Compound  Space group  Method  Bulk modulus K [GPa]
tetragonal Pt7BiSb2  I4/mmm  r2SCAN  173